First-principles data

At the r2SCAN level, PbAg2GeO4 in No. 23 (8 GPa) shows a distance from Ag to its farthest first-shell neighbor of 2.281 angstrom and a volume change of -7.071 %.